Computed values

We ran GGA-PBEsol on MnFePtNi$_5$ (Imma) and found that its density ρ is 10.90 g/cm³, its average nearest-neighbour interatomic distance is 2.469 Å, its unit-cell parameter a is 7.115 Å, its b is 7.162 Å and its c-axis length is 7.165 Å.